Computed values

Within SG4, the neutral Mo vacancy (V_Mo) (site 3 of 3) in Mo3 Se6 Ta1 Te2 (P1, #1) (simulation box of 24 atoms) is found to have a DOS near EF (about ±0.4 eV) of 0.517 states/eV per atom.